When Hf3NbO8 (P-4m2, #115) is calculated with rev-vdW-DF2 (remark: doubtful: the cell isn't fully relaxed), the volume is 11 Å³/atom.